Within BEEF-vdW, a (110) film of PdCuZnAl (about 11 Å thick, with Sn for the outermost Al) is found to have a density of states within about 0.2 eV of the Fermi level of 0.295 states/eV per atom. neptunium dihydride (NpH₂) in Fm3̄m, cubic was studied in hybrid DFT (HSE06) (remark: not the ground state), where its density of states within about 0.2 eV of the Fermi level equals 0.376 states/eV per atom, its spin polarisation near the Fermi level equals 52.44 % and its largest spin moment on one atom equals 2.825 μB. the (110) ZrAu₂ surface in I4/mmm, tetragonal (7.5 Å thick) was studied in DFT (r2SCAN), where its density of states within about 0.2 eV of the Fermi level equals 0.536 states/eV per atom. Within DFT (PBEsol), the (110) FePd₂Zn surface in P4/mmm, tetragonal (3.9 Å thick) is found to have a density of states within about 0.2 eV of the Fermi level of 0.829 states/eV per atom, a spin polarisation near the Fermi level of -61.45 % and a largest spin moment on one atom of 3.084 μB. Within DFT (r2SCAN), the (110) Cu₃SbTe₄ surface in Pmn2₁, orthorhombic (11.1 Å thick) is found to have a density of states within about 0.2 eV of the Fermi level of 0.543 states/eV per atom. Within HISS, the (010) Pd₅Se surface in C2/m, monoclinic (10.8 Å thick) is found to have a density of states within about 0.2 eV of the Fermi level of 0.493 states/eV per atom. Within DFT (PBEsol), a (100) film of Y5P4S (about 9 Å thick ({310} on the underlying cubic axes), with La for the outermost Y) is found to have a density of states within about 0.2 eV of the Fermi level of 0.244 states/eV per atom. Within DFT (r2SCAN), a slab cut parallel to the (110) plane of TaNiAl₂ (thickness ≈ 8 Å, indices referred to the ordered cell) is found to have a density of states within about 0.2 eV of the Fermi level of 0.462 states/eV per atom. Within DFT (LDA), Zn₇Ga₃ in P1̄, triclinic is found to have a density of states within about 0.2 eV of the Fermi level of 0.285 states/eV per atom. Within DFT (PBEsol), the (110) NiSbAs surface in Pmn2₁, orthorhombic (8.9 Å thick) is found to have a density of states within about 0.2 eV of the Fermi level of 0.228 states/eV per atom. the (110) AgCu₅ surface in P4/mmm, tetragonal (3.7 Å thick) was studied in DFT (PBEsol), where its density of states within about 0.2 eV of the Fermi level equals 0.301 states/eV per atom. Within rev-vdW-DF2, a slab cut parallel to the (110) plane of Co₂ZnSi (slab thickness of about 11 Å, indexed in the ordered cell, Co atoms nearest the surface replaced with Ir) is found to have a density of states within about 0.2 eV of the Fermi level of 0.543 states/eV per atom.